WC gives the (010) surface of SnBiSe3 (space group P21/m) (8.1 Å film) (remark: doubtful: it includes the strain energy of another functional's geometry) a surface formation energy of 0.42 J/m2. hybrid DFT (HSE06) predicts that the Ga2AlAs3 (010) surface (space group Cc) (6.9 Å thick) has an ionization energy of 5.55 eV. DFT (r2SCAN) predicts that MgSc4PdCu2 (space group R-3m) has an a-axis length of 4.705 Å, a unit-cell edge length c of 23.23 Å, a density ρ of 4.894 g/cm³, a mean nearest-neighbour distance of 2.796 Å and a shortest interatomic distance of 2.728 Å. HISS predicts that the Pt_Sc⁰ defect in Sc3PtGa5 (space group P-62m) (27-atom host supercell) has a near-Fermi-level density of states (DOS, window half-width ≈ 0.4 eV) of 0.267 states/eV per atom. hybrid DFT (HSE06) gives the Sc7Ge2Te2 (010) surface (space group Imm2) (13.7 Å thick) a calculated E_gap of 0.00 eV. r2SCAN+D3(BJ) gives WN2 (space group P6422) a heat of formation of -0.28 eV/atom. HSE06+D3(BJ) gives a nanosheet of Al2Se3 (space group P3m1) (2-layer stack) (remark: doubtful) a CBM depth below vacuum of 6.99 eV. DFT (LDA) predicts that the V_In⁰ defect (site 1 of 4) in ordered In2S1.5Se1.5 (space group Cm) (30-atom host supercell) has a total spin magnetic moment of the cell of 1 Bohr magnetons and a max. atomic spin moment ms of 0.471 Bohr magnetons. DFT (r2SCAN) predicts that Li3Ba2NbN4 (space group C2/c) has a volume of 15.4 Å3/atom. HISS gives the YIr2P2 (100) surface (space group P4/nmm) (6.1 Å thick) a near-Fermi-level density of states (DOS, window half-width ≈ 0.2 eV) of 0.260 states/eV per atom. HSE06+D3(BJ) gives a nanosheet of TiSn4S5Se5 (space group Cm) (2-layer stack) a calculated E_gap of 0.94 eV. hybrid DFT (HSE06) predicts that Pd2Si (space group P31m) has a near-Fermi-level density of states (DOS, window half-width ≈ 0.4 eV) of 0.165 states/eV per atom.